Relaxed structures from a DFT study of Sn on S's site in Ge4SeS3 (P-1)

They can include metastable forms and reference structures, such as a clean host or a free molecule. Learned potentials proposed many of the starting structures, and made any amorphous part.

A periodic cell (Ge32S23Se8Sn, charge +4), relaxed in r2SCAN+rVV10 with forces of up to 0.13 eV/Å left:
64
Lattice="2.3529 -11.3034 -0.0003 -11.5463 -0.0593 -0.0006 -3.515 2.8268 -10.6645" pbc="T T T"
Sn -11.877 -5.669 -10.45
Ge -2.416 -1.641 -9.49
Ge -6.85 -7.417 -9.432
Ge -4.582 -4.516 -9.368
Ge -7.967 -1.702 -9.389
Ge -1.027 -8.025 -9.263
Ge -5.756 0.936 -9.286
Ge -11.525 1.033 -9.35
Ge -9.649 -4.564 -9.185
S -3.353 -7.96 -9.082
S -9.212 -7.867 -9.099
S -10.298 -2.311 -9.081
S -4.727 -2.136 -9.075
S -8.135 0.668 -9.055
S -7.033 -4.959 -9.038
S -14.007 0.799 -9.012
S -4.033 -4.99 -7.016
Se -1.818 -1.986 -6.993
S -10.982 0.607 -7.017
Se -6.33 -7.764 -6.949
Se -0.58 -7.632 -6.863
S -9.733 -5.065 -6.915
Se -7.543 -2.112 -6.866
S -5.231 0.653 -6.899
Ge -9.56 -7.502 -6.716
Ge -3.81 -7.393 -6.698
Ge -10.834 -1.794 -6.709
Ge -8.606 1.002 -6.69
Ge -7.346 -4.623 -6.577
Ge -5.036 -1.745 -6.631
Ge -2.881 1.074 -6.53
Ge -1.984 -4.307 -5.953
Ge -4.088 -9.573 -4.097
Ge -8.793 -1.216 -4.072
Ge -9.913 -9.535 -4.017
Ge -7.676 -6.816 -4.047
Ge -5.445 -3.85 -3.981
Ge -3.136 -0.988 -3.973
Ge -1.996 -6.728 -3.939
Ge -11.08 -3.811 -3.943
S -7.508 -9.231 -3.769
Se -5.209 -6.379 -3.76
Se -11.044 -6.342 -3.816
S -3.01 -3.446 -3.751
S -1.754 -9.123 -3.669
Se -6.317 -0.775 -3.726
Se -12.155 -0.727 -3.736
S -8.69 -3.594 -3.634
S -4.611 -9.196 -1.662
Ge -6.845 -9.732 -1.615
S 1.129 -9.017 -1.623
S -8.2 -6.405 -1.634
S -2.362 -6.316 -1.567
S -5.771 -3.554 -1.591
S -0.034 -3.456 -1.567
S -9.25 -0.723 -1.636
S -3.475 -0.668 -1.594
Ge 0.9 -6.587 -1.382
Ge -1.275 -9.572 -1.288
Ge -4.755 -6.733 -1.293
Ge -8.149 -3.944 -1.251
Ge -2.422 -3.893 -1.28
Ge -11.672 -1.094 -1.288
Ge -5.85 -1.128 -1.219

A periodic cell (Ge32S23Se8Sn, charge -1, atomic moments summing to 0.6 μB), relaxed in r2SCAN+rVV10:
64
Lattice="2.3529 -11.3034 -0.0003 -11.5463 -0.0593 -0.0006 -3.515 2.8268 -10.6645" pbc="T T T"
Ge -1.232 -7.506 -9.58
Ge -10.198 -4.526 -9.478
Ge -6.864 -7.418 -9.441
Ge -8.004 -1.756 -9.411
Ge -11.473 1.011 -9.39
Ge -5.722 1.055 -9.351
Ge -13.694 -1.941 -9.29
Ge -4.363 -4.665 -9.207
S -9.242 -7.861 -9.131
S -3.556 -7.882 -9.061
S -6.874 -5.018 -9.097
Sn -12.814 -4.941 -9.139
S -4.515 -2.255 -9.057
S -10.342 -2.137 -9.087
S -13.822 0.555 -9.084
S -8.082 0.632 -9.062
Se -0.621 -7.756 -7.079
S -9.762 -5.013 -7.108
S -10.928 0.621 -7.013
S -5.138 0.619 -7.011
Se -6.393 -7.802 -6.929
Se -7.484 -2.164 -6.925
Ge -9.678 -7.403 -6.782
S -4.115 -4.987 -6.839
Se -1.747 -2.034 -6.783
Ge -3.892 -7.412 -6.654
Ge -7.396 -4.705 -6.746
Ge -10.757 -1.774 -6.698
Ge -4.982 -1.771 -6.697
Ge -8.569 0.988 -6.697
Ge -2.763 1.047 -6.736
Ge -1.738 -4.554 -6.495
Ge -9.894 -9.568 -4.026
Ge -4.152 -9.505 -3.973
Ge -7.656 -6.784 -4.002
Ge -1.906 -6.722 -4.004
Ge -11.109 -3.912 -4.002
Ge -5.326 -3.87 -3.948
Ge -8.904 -1.115 -3.935
Ge -3.101 -1.078 -3.939
Se -10.928 -6.435 -3.835
S -7.524 -9.185 -3.661
S -1.775 -9.153 -3.71
Se -5.157 -6.397 -3.709
S -8.722 -3.513 -3.682
Se -12.136 -0.776 -3.725
Se -6.388 -0.726 -3.737
S -2.965 -3.473 -3.615
S 1.131 -9.148 -1.672
S -4.599 -9.186 -1.592
S -8.077 -6.336 -1.642
S -2.22 -6.333 -1.619
S -5.815 -3.51 -1.585
S 0.002 -3.549 -1.63
S -9.269 -0.697 -1.56
S -3.504 -0.637 -1.573
Ge -7 -9.572 -1.279
Ge -1.259 -9.515 -1.347
Ge -10.456 -6.786 -1.298
Ge -8.21 -3.921 -1.323
Ge -2.353 -3.942 -1.276
Ge -4.621 -6.777 -1.168
Ge -11.638 -1.151 -1.171
Ge -5.876 -1.09 -1.241

A periodic cell (Ge32S23Se8Sn, charge +1, atomic moments summing to 0.6 μB), relaxed in r2SCAN+rVV10 with forces of up to 0.13 eV/Å left:
64
Lattice="2.3529 -11.3034 -0.0003 -11.5463 -0.0593 -0.0006 -3.515 2.8268 -10.6645" pbc="T T T"
Ge -1.564 -7.336 -10.302
Ge -6.793 -7.457 -9.414
Ge -8.017 -1.801 -9.369
Ge -2.259 -1.746 -9.356
Ge -11.436 1.024 -9.382
Ge -5.757 1.001 -9.395
Ge -10.08 -4.588 -9.263
Ge -4.431 -4.583 -9.289
S -3.607 -7.907 -9.201
S -13.869 0.641 -9.163
S -9.179 -7.867 -9.088
S -4.625 -2.163 -9.064
S -8.11 0.597 -9.061
S -6.794 -5.029 -9.043
S -10.362 -2.235 -9.031
Sn -12.596 -5.331 -8.731
Se -0.538 -7.502 -7.077
S -9.547 -5.054 -6.964
S -10.934 0.613 -6.995
S -5.169 0.711 -7.034
Se -6.302 -7.826 -6.915
S -4.06 -4.989 -6.897
Se -7.48 -2.164 -6.888
Ge -3.773 -7.423 -6.772
Se -1.803 -1.936 -6.836
Ge -2.825 1.222 -6.836
Ge -9.564 -7.448 -6.724
Ge -10.802 -1.772 -6.653
Ge -4.994 -1.696 -6.683
Ge -8.556 0.957 -6.682
Ge -7.195 -4.688 -6.648
Ge -1.852 -4.38 -6.155
Ge -9.849 -9.648 -4.028
Ge -4.191 -9.531 -3.994
Ge -1.92 -6.736 -3.968
Ge -11.028 -3.958 -3.973
Ge -8.868 -1.175 -3.953
Ge -7.675 -6.816 -3.914
Ge -5.344 -3.889 -3.924
Ge -3.072 -1.061 -3.945
Se -10.929 -6.491 -3.79
S -1.807 -9.138 -3.734
Se -5.168 -6.41 -3.662
S -8.664 -3.58 -3.657
Se -6.368 -0.749 -3.739
S -7.528 -9.231 -3.627
S -2.944 -3.474 -3.649
Se -12.1 -0.824 -3.643
S -4.592 -9.221 -1.602
S 1.024 -9.106 -1.63
S -2.274 -6.372 -1.576
S 0.069 -3.704 -1.59
S -5.791 -3.539 -1.566
S -9.209 -0.755 -1.556
S -3.519 -0.651 -1.595
S -8.123 -6.382 -1.55
Ge -1.398 -9.544 -1.369
Ge -6.977 -9.649 -1.273
Ge 1.009 -6.622 -1.296
Ge -8.176 -3.951 -1.284
Ge -2.313 -3.978 -1.253
Ge -4.67 -6.815 -1.162
Ge -5.882 -1.121 -1.24
Ge -11.539 -1.269 -1.136

A periodic cell (Ge32S23Se8Sn, charge +3, atomic moments summing to 0.6 μB), relaxed in r2SCAN+rVV10 with forces of up to 0.11 eV/Å left:
64
Lattice="2.3529 -11.3034 -0.0003 -11.5463 -0.0593 -0.0006 -3.515 2.8268 -10.6645" pbc="T T T"
Ge -1.584 -7.436 -10.348
Ge -4.754 -4.43 -9.842
Ge -6.847 -7.439 -9.43
Ge -8.036 -1.781 -9.354
Ge -2.283 -1.74 -9.366
Ge -5.744 0.922 -9.399
S -3.584 -8.007 -9.261
Ge -11.424 1.013 -9.322
Ge -10.118 -4.568 -9.182
S -9.21 -7.876 -9.058
S -6.979 -4.991 -9.112
S -4.701 -2.097 -9.146
S -13.85 0.644 -9.115
S -8.099 0.603 -9.058
S -10.397 -2.237 -9.009
Sn -12.744 -5.495 -8.561
S -3.559 -5.082 -7.301
S -5.161 0.653 -7.037
Se -6.254 -7.747 -6.95
Se -0.541 -7.516 -6.913
S -9.551 -5.039 -6.879
Se -7.532 -2.13 -6.879
S -10.898 0.624 -6.943
Ge -3.686 -7.484 -6.833
Se -1.805 -1.932 -6.803
Ge -2.822 1.15 -6.79
Ge -9.526 -7.449 -6.695
Ge -7.187 -4.647 -6.698
Ge -5.027 -1.756 -6.722
Ge -8.516 1.017 -6.674
Ge -10.798 -1.766 -6.623
Ge -1.861 -4.238 -5.697
Ge -9.798 -9.659 -4.086
Ge -4.212 -9.514 -3.997
Ge -8.843 -1.216 -3.983
Ge -3.105 -1.002 -3.967
Ge -7.661 -6.844 -3.924
Ge -1.859 -6.768 -3.947
Ge -10.981 -3.966 -3.902
Ge -5.443 -3.861 -3.92
S -7.486 -9.262 -3.652
S -1.803 -9.142 -3.717
Se -10.917 -6.487 -3.685
Se -5.162 -6.376 -3.707
Se -6.366 -0.733 -3.739
S -8.619 -3.621 -3.63
S -3.009 -3.439 -3.634
Se -12.125 -0.831 -3.629
S -4.63 -9.196 -1.601
S 1.058 -9.15 -1.641
S -5.787 -3.525 -1.554
S -9.199 -0.803 -1.574
S -3.533 -0.648 -1.614
S -8.066 -6.438 -1.529
S -2.322 -6.355 -1.5
S 0.071 -3.632 -1.505
Ge -1.381 -9.564 -1.371
Ge -6.992 -9.684 -1.299
Ge -10.431 -6.776 -1.228
Ge -4.761 -6.785 -1.203
Ge -8.154 -3.987 -1.24
Ge -11.496 -1.258 -1.201
Ge -5.9 -1.105 -1.228
Ge -2.302 -3.948 -1.121

A periodic cell (Ge32S23Se8Sn, charge -2), relaxed in r2SCAN+rVV10 with forces of up to 0.12 eV/Å left:
64
Lattice="2.3529 -11.3034 -0.0003 -11.5463 -0.0593 -0.0006 -3.515 2.8268 -10.6645" pbc="T T T"
Ge -4.678 -4.516 -9.727
Ge -6.819 -7.447 -9.394
Ge -1.113 -7.373 -9.444
Ge -10.335 -4.676 -9.402
Ge -8.017 -1.825 -9.422
Ge -2.266 -1.774 -9.399
Ge -11.456 0.989 -9.367
Ge -5.622 1.002 -9.361
S -9.198 -7.904 -9.075
S -6.983 -5.053 -9.058
S -10.402 -2.242 -9.082
S -13.843 0.597 -9.072
S -8.035 0.606 -9.084
S -3.422 -7.88 -9.033
S -12.735 -5.048 -9.026
S -4.631 -2.146 -9.027
Se -0.551 -7.793 -6.969
S -9.741 -5.055 -7.012
S -10.89 0.582 -7.015
Se -6.327 -7.828 -6.908
S -3.965 -5.061 -6.897
Se -7.513 -2.183 -6.919
Se -1.761 -2.119 -6.911
S -5.113 0.594 -6.941
Ge -9.601 -7.452 -6.703
Ge -7.367 -4.711 -6.685
Ge -10.796 -1.823 -6.714
Ge -4.98 -1.808 -6.655
Ge -8.516 0.966 -6.721
Ge -2.753 0.991 -6.682
Ge -3.784 -7.39 -6.616
Ge -1.661 -4.688 -6.615
Ge -1.901 -6.771 -4.062
Ge -9.981 -9.49 -3.97
Ge -4.198 -9.54 -3.991
Ge -11.045 -3.856 -3.992
Ge -5.243 -3.906 -3.97
Ge -8.855 -1.135 -3.963
Ge -3.143 -1.063 -3.957
Ge -7.687 -6.721 -3.928
Se -10.9 -6.389 -3.878
S -1.82 -9.188 -3.78
S -7.619 -9.14 -3.66
Se -5.161 -6.42 -3.675
S -8.669 -3.517 -3.656
Se -6.367 -0.76 -3.713
Se -12.174 -0.696 -3.735
S -2.899 -3.447 -3.619
S -4.688 -9.239 -1.601
S 1.013 -9.048 -1.617
S -8.105 -6.336 -1.582
S -5.73 -3.552 -1.578
S 0.049 -3.417 -1.607
S -9.28 -0.672 -1.604
S -3.523 -0.596 -1.605
Ge -1.368 -9.432 -1.413
Ge 0.917 -6.636 -1.381
Sn -2.193 -6.347 -1.437
Ge -7.036 -9.576 -1.314
Ge -8.128 -3.955 -1.289
Ge -2.342 -3.704 -1.254
Ge -11.625 -1.116 -1.259
Ge -4.807 -6.837 -1.166
Ge -5.828 -1.135 -1.217

A periodic cell (Ge32S23Se8Sn), relaxed in r2SCAN+rVV10 with forces of up to 0.26 eV/Å left:
64
Lattice="2.3529 -11.3034 -0.0003 -11.5463 -0.0593 -0.0006 -3.515 2.8268 -10.6645" pbc="T T T"
Ge -1.213 -7.311 -9.544
Ge -10.45 -4.585 -9.513
Ge -8.08 -1.815 -9.404
Ge -2.258 -1.758 -9.428
Ge -11.476 0.971 -9.362
Ge -5.688 1.022 -9.402
Ge -6.78 -7.602 -9.346
Ge -4.36 -4.687 -9.279
S -9.183 -7.914 -9.099
S -3.522 -7.836 -9.086
S -12.979 -4.98 -9.108
S -4.623 -2.252 -9.096
S -10.45 -2.187 -9.097
S -13.869 0.603 -9.09
S -8.081 0.602 -9.076
S -6.828 -5.169 -9
Se -0.581 -7.74 -7.055
S -9.815 -5.016 -7.123
S -10.917 0.586 -6.995
S -5.168 0.615 -7.015
S -4.045 -5.035 -6.914
Se -7.552 -2.185 -6.932
Se -1.799 -2.09 -6.922
Se -6.339 -7.863 -6.844
Ge -9.629 -7.41 -6.765
Ge -3.82 -7.446 -6.675
Ge -1.652 -4.633 -6.709
Ge -10.829 -1.814 -6.699
Ge -5.018 -1.79 -6.73
Ge -8.538 0.911 -6.685
Ge -2.802 1.037 -6.728
Ge -7.504 -4.685 -6.631
Ge -1.701 -6.824 -4.316
Ge -9.832 -9.502 -4.008
Ge -11.085 -3.874 -3.984
Ge -8.888 -1.125 -3.967
Ge -3.176 -0.94 -3.988
Ge -4.173 -9.48 -3.947
S -1.746 -9.184 -3.862
Se -10.771 -6.407 -3.869
Ge -5.305 -3.893 -3.929
Ge -7.436 -6.77 -3.795
Se -12.169 -0.709 -3.758
Se -6.387 -0.731 -3.75
S -8.728 -3.517 -3.656
S -2.996 -3.32 -3.66
S -7.451 -9.174 -3.6
Se -4.901 -6.342 -3.442
Sn -2.493 -6.227 -1.799
S 1.108 -9.093 -1.657
S -5.796 -3.494 -1.569
S -0.044 -3.448 -1.616
S -9.284 -0.742 -1.591
S -3.554 -0.518 -1.618
S -4.56 -9.353 -1.487
Ge -1.324 -9.39 -1.494
S -8.07 -6.351 -1.491
Ge -10.497 -6.76 -1.377
Ge -8.175 -3.898 -1.273
Ge -2.458 -3.6 -1.31
Ge -11.655 -1.133 -1.277
Ge -6.955 -9.667 -1.246
Ge -5.896 -1.05 -1.245
Ge -4.475 -7.186 -0.353

A periodic cell (Ge32S23Se8Sn, charge +2), relaxed in r2SCAN+rVV10 with forces of up to 0.12 eV/Å left:
64
Lattice="2.3529 -11.3034 -0.0003 -11.5463 -0.0593 -0.0006 -3.515 2.8268 -10.6645" pbc="T T T"
Ge -1.214 -7.297 -9.665
Ge -2.281 -1.75 -9.46
Ge -10.46 -4.583 -9.429
Ge -8.087 -1.793 -9.413
Ge -5.715 0.995 -9.4
Ge -6.809 -7.597 -9.349
Ge -4.503 -4.61 -9.342
Ge -11.447 0.964 -9.339
S -3.52 -7.84 -9.151
S -12.934 -4.977 -9.128
S -10.466 -2.187 -9.099
S -4.671 -2.207 -9.142
S -13.859 0.604 -9.099
S -8.108 0.627 -9.06
S -9.191 -7.919 -9.048
S -6.89 -5.138 -8.993
Se -0.514 -7.799 -7.062
S -9.855 -5.024 -7.064
S -4.088 -4.99 -7.004
S -10.933 0.596 -6.973
S -5.182 0.647 -7.046
Se -6.34 -7.829 -6.854
Se -7.59 -2.139 -6.925
Se -1.81 -2.088 -6.94
Ge -1.727 -4.587 -6.772
Ge -5.064 -1.765 -6.758
Ge -2.796 0.956 -6.753
Ge -9.559 -7.415 -6.715
Ge -3.872 -7.392 -6.734
Ge -10.817 -1.807 -6.703
Ge -8.545 0.922 -6.663
Ge -7.553 -4.625 -6.561
Ge -1.499 -6.775 -4.883
Ge -11.023 -3.854 -4.053
Ge -5.305 -3.847 -3.984
Ge -8.804 -1.086 -3.964
Ge -3.099 -0.874 -3.96
Ge -9.868 -9.515 -3.939
Ge -4.235 -9.407 -3.773
Ge -7.478 -6.781 -3.828
Se -10.78 -6.37 -3.831
S -2.966 -3.289 -3.815
Se -12.097 -0.72 -3.766
S -8.669 -3.495 -3.687
Se -6.291 -0.661 -3.715
S -7.493 -9.179 -3.594
Se -4.908 -6.328 -3.627
S -1.917 -8.764 -3.309
Sn -2.65 -6.529 -2.039
S -0.027 -3.465 -1.672
S -5.766 -3.531 -1.604
S -9.252 -0.749 -1.582
S -3.421 -0.723 -1.558
S 1.196 -9.128 -1.521
S -8.056 -6.341 -1.516
Ge -2.354 -3.795 -1.543
S -4.725 -9.358 -1.379
Ge -10.452 -6.749 -1.273
Ge -8.154 -3.889 -1.31
Ge -11.603 -1.127 -1.292
Ge -7.085 -9.682 -1.228
Ge -5.833 -1.13 -1.231
Ge -1.112 -9.678 -0.959
Ge -4.558 -7.226 -0.312

A periodic cell (Ge32S23Se8Sn, charge +4), relaxed in r2SCAN+rVV10:
64
Lattice="2.3529 -11.3034 -0.0003 -11.5463 -0.0593 -0.0006 -3.515 2.8268 -10.6645" pbc="T T T"
Ge -1.17 -7.407 -9.728
Ge -6.895 -7.557 -9.507
Ge -4.524 -4.614 -9.55
Ge -13.74 -1.731 -9.482
Ge -8.106 -1.717 -9.352
Ge -11.489 0.998 -9.36
Ge -10.326 -4.522 -9.303
Ge -5.848 1.092 -9.287
S -3.512 -7.859 -9.19
S -12.626 -5.015 -9.181
S -6.92 -5.029 -9.172
S -4.629 -2.176 -9.173
S -9.256 -7.888 -9.087
S -10.46 -2.174 -9.055
S -13.88 0.651 -9.021
S -8.16 0.685 -9.038
S -4.044 -4.949 -7.217
S -9.787 -5.04 -7.065
S -5.213 0.649 -7.059
Se -0.568 -7.795 -6.951
Se -6.428 -7.731 -6.989
Se -1.821 -2.114 -6.981
S -10.978 0.628 -6.972
Se -7.614 -2.09 -6.904
Ge -9.567 -7.47 -6.722
Ge -3.962 -7.321 -6.709
Ge -7.446 -4.598 -6.696
Ge -1.706 -4.601 -6.739
Ge -5.125 -1.718 -6.672
Ge -2.812 0.968 -6.657
Ge -10.868 -1.764 -6.638
Ge -8.625 1.048 -6.612
Ge -1.473 -7.092 -4.559
Ge -5.426 -3.824 -4.148
Se -5.162 -6.326 -3.954
Ge -8.898 -1.105 -3.971
Ge -9.848 -9.576 -3.923
Ge -4.095 -9.446 -3.917
Ge -7.694 -6.792 -3.91
Ge -11.155 -3.907 -3.891
S -3.034 -3.599 -3.93
Ge -3.073 -1.133 -3.936
Se -6.378 -0.664 -3.757
S -1.666 -9.284 -3.682
S -7.48 -9.194 -3.676
S -8.787 -3.522 -3.66
Se -12.117 -0.798 -3.715
Se -10.856 -6.413 -3.598
Sn -2.965 -5.711 -2.448
S -5.772 -3.538 -1.725
S -7.948 -6.346 -1.557
S -3.446 -0.775 -1.577
S -9.248 -0.689 -1.595
S -4.639 -9.228 -1.47
S 1.276 -9.213 -1.483
S 0.031 -3.395 -1.404
Ge -7.022 -9.61 -1.325
Ge -1.137 -9.648 -1.263
Ge -8.128 -3.904 -1.322
Ge -5.84 -1.155 -1.287
Ge -11.578 -1.064 -1.233
Ge -10.262 -6.855 -1.044
Ge -4.758 -7.126 -0.393
Ge -2.053 -3.748 -0.376

A periodic cell (Ge32S23Se8Sn, charge -1, atomic moments summing to 0.6 μB), relaxed in r2SCAN+rVV10 with forces of up to 0.19 eV/Å left:
64
Lattice="2.3529 -11.3034 -0.0003 -11.5463 -0.0593 -0.0006 -3.515 2.8268 -10.6645" pbc="T T T"
Ge -1.139 -7.353 -9.485
Ge -6.811 -7.459 -9.389
Ge -10.366 -4.639 -9.426
Ge -8.039 -1.818 -9.435
Ge -2.255 -1.776 -9.41
Ge -11.454 0.985 -9.368
Ge -5.656 1.018 -9.382
Ge -4.534 -4.626 -9.324
S -9.187 -7.894 -9.096
S -3.463 -7.838 -9.064
S -10.423 -2.221 -9.083
S -13.848 0.585 -9.074
S -8.053 0.615 -9.087
S -6.925 -5.051 -9.011
S -12.8 -5.025 -9.046
S -4.63 -2.202 -9.023
Se -0.555 -7.784 -7.012
S -9.789 -5.036 -7.031
S -10.905 0.587 -7.009
S -5.151 0.626 -6.966
Se -6.33 -7.828 -6.89
S -4.025 -5.031 -6.92
Se -7.543 -2.159 -6.921
Se -1.769 -2.113 -6.908
Ge -9.608 -7.44 -6.734
Ge -3.808 -7.426 -6.671
Ge -1.651 -4.659 -6.66
Ge -10.798 -1.818 -6.707
Ge -5.022 -1.771 -6.651
Ge -8.527 0.953 -6.717
Ge -2.778 1.005 -6.696
Ge -7.434 -4.682 -6.65
Ge -1.824 -6.801 -4.17
Ge -9.932 -9.509 -3.988
Ge -4.181 -9.541 -4.008
Ge -11.054 -3.865 -3.993
Ge -8.87 -1.129 -3.967
Ge -7.635 -6.742 -3.914
Se -10.853 -6.407 -3.907
Ge -5.264 -3.9 -3.898
Ge -3.144 -1.051 -3.947
S -1.781 -9.197 -3.84
S -7.569 -9.157 -3.655
S -8.686 -3.519 -3.661
Se -6.373 -0.759 -3.734
Se -12.166 -0.718 -3.741
Se -5.128 -6.41 -3.58
S -2.921 -3.43 -3.593
S -4.636 -9.268 -1.603
S 1.034 -9.058 -1.634
S -8.119 -6.343 -1.571
S -5.771 -3.52 -1.553
S 0.054 -3.422 -1.607
S -9.267 -0.691 -1.601
S -3.531 -0.583 -1.599
Ge -1.359 -9.405 -1.468
Sn -2.182 -6.374 -1.523
Ge 0.923 -6.658 -1.41
Ge -6.996 -9.601 -1.31
Ge -8.169 -3.944 -1.288
Ge -11.616 -1.121 -1.266
Ge -2.324 -3.723 -1.238
Ge -5.854 -1.086 -1.227
Ge -4.738 -6.898 -1.063

A periodic cell (Ge32S23Se8Sn, charge +1, atomic moments summing to 0.6 μB), relaxed in r2SCAN+rVV10 with forces of up to 0.14 eV/Å left:
64
Lattice="2.3529 -11.3034 -0.0003 -11.5463 -0.0593 -0.0006 -3.515 2.8268 -10.6645" pbc="T T T"
Ge -1.201 -7.332 -9.54
Ge -10.457 -4.573 -9.488
Ge -6.796 -7.592 -9.367
Ge -8.09 -1.804 -9.38
Ge -2.257 -1.772 -9.429
Ge -11.469 0.972 -9.36
Ge -5.735 1.028 -9.418
Ge -4.359 -4.7 -9.281
S -9.189 -7.91 -9.092
S -3.514 -7.845 -9.1
S -12.958 -4.992 -9.125
S -4.625 -2.279 -9.117
S -10.461 -2.179 -9.093
S -13.861 0.591 -9.093
S -8.104 0.615 -9.06
S -6.828 -5.151 -8.999
S -9.828 -5.02 -7.121
S -5.166 0.591 -7.074
Se -0.565 -7.773 -7.037
S -10.933 0.591 -6.991
Se -6.339 -7.844 -6.864
S -4.027 -5.043 -6.923
Se -7.564 -2.171 -6.918
Se -1.802 -2.106 -6.92
Ge -9.607 -7.416 -6.76
Ge -5.026 -1.81 -6.757
Ge -3.827 -7.457 -6.687
Ge -1.639 -4.638 -6.725
Ge -10.831 -1.808 -6.695
Ge -8.557 0.929 -6.666
Ge -2.802 0.997 -6.745
Ge -7.52 -4.673 -6.626
Ge -1.64 -6.839 -4.441
Ge -9.832 -9.499 -4
Ge -11.091 -3.865 -3.99
Ge -8.886 -1.111 -3.961
Ge -3.146 -0.935 -3.973
Ge -4.185 -9.463 -3.909
Se -10.756 -6.399 -3.854
Ge -5.303 -3.894 -3.94
S -1.745 -9.189 -3.834
Ge -7.448 -6.766 -3.795
S -2.979 -3.329 -3.664
Se -12.151 -0.712 -3.743
Se -6.384 -0.709 -3.746
S -7.451 -9.168 -3.6
S -8.739 -3.506 -3.646
Se -4.904 -6.345 -3.483
Sn -2.548 -6.294 -1.864
S 1.127 -9.096 -1.642
S -5.801 -3.488 -1.582
S -0.066 -3.43 -1.602
S -9.275 -0.724 -1.579
S -3.527 -0.548 -1.583
Ge -1.283 -9.409 -1.475
S -4.585 -9.31 -1.451
S -8.072 -6.346 -1.489
Ge -10.486 -6.754 -1.349
Ge -8.178 -3.89 -1.267
Ge -2.431 -3.613 -1.336
Ge -11.632 -1.093 -1.258
Ge -6.978 -9.647 -1.237
Ge -5.899 -1.053 -1.246
Ge -4.511 -7.16 -0.294

A periodic cell (Ge32S23Se8Sn, charge +3, atomic moments summing to 0.6 μB), relaxed in r2SCAN+rVV10:
64
Lattice="2.3529 -11.3034 -0.0003 -11.5463 -0.0593 -0.0006 -3.515 2.8268 -10.6645" pbc="T T T"
Ge -1.161 -7.383 -9.59
Ge -6.879 -7.539 -9.515
Ge -4.446 -4.689 -9.46
Ge -13.693 -1.779 -9.458
Ge -10.381 -4.583 -9.392
Ge -8.133 -1.75 -9.361
Ge -11.464 0.997 -9.376
Ge -5.848 1.083 -9.329
S -3.5 -7.864 -9.168
S -6.889 -5.037 -9.175
S -4.583 -2.216 -9.156
S -9.236 -7.887 -9.103
S -12.797 -5.026 -9.149
S -10.475 -2.194 -9.061
S -8.151 0.668 -9.06
S -13.848 0.611 -9.047
S -9.803 -5.035 -7.082
S -4.065 -4.967 -7.103
S -5.193 0.627 -7.102
Se -0.557 -7.818 -7.014
Se -6.424 -7.746 -6.983
S -10.957 0.608 -6.988
Se -7.606 -2.107 -6.915
Se -1.808 -2.138 -6.948
Ge -9.578 -7.45 -6.745
Ge -3.962 -7.354 -6.668
Ge -7.47 -4.626 -6.714
Ge -1.694 -4.644 -6.746
Ge -10.847 -1.792 -6.661
Ge -5.113 -1.737 -6.685
Ge -2.794 0.959 -6.697
Ge -8.611 1.034 -6.632
Ge -1.543 -7.002 -4.552
Ge -5.396 -3.833 -4.093
Ge -9.868 -9.574 -3.967
Ge -8.913 -1.067 -3.952
Ge -4.113 -9.436 -3.925
Ge -7.644 -6.771 -3.907
Se -5.114 -6.325 -3.859
Ge -11.161 -3.886 -3.905
Ge -3.08 -1.166 -3.891
S -3.042 -3.592 -3.78
Se -6.387 -0.659 -3.763
S -7.49 -9.17 -3.676
S -1.691 -9.248 -3.712
Se -10.807 -6.411 -3.746
S -8.804 -3.479 -3.652
Se -12.117 -0.8 -3.701
Sn -2.863 -5.805 -2.32
S -5.819 -3.526 -1.686
S 1.227 -9.186 -1.574
S -8.035 -6.327 -1.562
S -3.472 -0.729 -1.552
S -9.252 -0.637 -1.576
S -4.617 -9.176 -1.499
S 0.057 -3.398 -1.406
Ge -1.173 -9.597 -1.328
Ge -7.011 -9.545 -1.309
Ge -8.172 -3.882 -1.309
Ge -5.869 -1.129 -1.287
Ge -10.381 -6.827 -1.218
Ge -11.581 -1.048 -1.208
Ge -4.639 -7.032 -0.433
Ge -1.996 -3.804 -0.369

A periodic cell (Ge32S23Se8Sn, charge +4), relaxed in r2SCAN+rVV10:
64
Lattice="2.3529 -11.3034 -0.0003 -11.5463 -0.0593 -0.0006 -3.515 2.8268 -10.6645" pbc="T T T"
Ge -2.486 -1.646 -9.865
Ge -11.666 1.205 -9.913
Ge -6.958 -7.33 -9.399
Ge -8.05 -1.776 -9.369
Ge -12.577 -7.41 -9.34
Ge -10.332 -4.588 -9.315
Ge -4.621 -4.527 -9.297
Ge -5.701 0.994 -9.334
S -9.364 -7.736 -9.199
S -4.779 -2.086 -9.179
S -13.994 0.687 -9.246
S -12.737 -5.019 -9.055
S -3.406 -7.852 -8.957
S -6.991 -4.935 -9.025
S -10.423 -2.181 -9.02
S -8.07 0.66 -9.038
S -9.818 -5.009 -6.95
S -4.081 -4.9 -6.961
Se -1.694 -2.165 -7.028
S -10.782 0.576 -6.954
S -5.161 0.689 -6.997
Se -0.64 -7.795 -6.854
Se -6.46 -7.745 -6.917
Se -7.568 -2.114 -6.861
Ge -2.788 1.012 -6.875
Ge -9.697 -7.395 -6.773
Ge -5.066 -1.706 -6.784
Ge -1.674 -4.693 -6.722
Ge -8.41 1.052 -6.71
Ge -7.429 -4.661 -6.633
Ge -10.686 -1.85 -6.634
Ge -4.012 -7.265 -6.518
Ge -9.257 -9.766 -4.937
Ge -2.77 -1.598 -4.844
Ge -4.732 -9.414 -3.98
Ge -7.753 -6.833 -3.901
Ge -2.127 -6.244 -3.935
Ge -11.002 -3.856 -3.905
Ge -5.316 -3.789 -3.938
Ge -8.823 -1.232 -3.906
Se -11.124 -6.363 -3.755
Se -5.3 -6.286 -3.678
S -2.806 -3.769 -3.704
Se -12.2 -0.666 -3.684
Se -6.414 -0.558 -3.745
S -7.255 -9.275 -3.625
S -8.615 -3.606 -3.631
Sn -0.511 -10.166 -3.395
S -4.538 -9.091 -1.553
S -8.167 -6.41 -1.551
S -5.732 -3.429 -1.582
S 0.941 -9.071 -1.473
S -2.352 -6.321 -1.523
S 0.034 -3.481 -1.479
S -3.549 -0.515 -1.46
S -9.203 -0.743 -1.44
Ge 0.934 -6.677 -1.28
Ge -8.101 -3.99 -1.307
Ge -5.904 -0.976 -1.273
Ge -4.734 -6.683 -1.162
Ge -2.382 -3.907 -1.15
Ge -6.857 -9.587 -0.982
Ge -11.585 -1.12 -0.996
Ge -1.039 -9.727 -0.183
